Calculated properties

formula & symmetry & system & functional & remark & result \\
\hline
Pb3GeTeSe3 & Cm, #8 & chlorine dopant on a selenium site (6-fold site), 16.7% Cl doping & GGA-PBE & - & c 6.176 Å; average distance from the dopant site to its 6 nearest neighbors 3.210 Å; volumetric strain based on volume per atom 0.660 % \\
Co4Pt3Pd & Pmmm, #47 & aluminum dopant on a platinum site (site 3 of 3), 16.7% Al doping & GGA-PBEsol & - & electronic DOS in a window of about ±0.4 eV centered on the Fermi energy 1.215 states/eV per atom; near-E_F spin polarization -59.48 %; cell spin magnetic moment 15.51 μ_B; largest local spin magnetic moment μ_spin 1.688 μ_B \\
Nb2WVO8 & Cmm2, #35 & - & optB88-vdW & not the ground state & electronic DOS in a window of about ±0.4 eV centered on the Fermi energy 0.376 states/eV per atom; near-E_F spin polarization 12.16 %; largest local spin magnetic moment μ_spin 1.531 μ_B \\
MgZn & P63/mmc, #194 & neutral missing zinc atom, 36-atom cell, Zn-rich growth conditions & RPBE & doubtful: it includes the strain energy of another functional's geometry & E_form 0.32 eV \\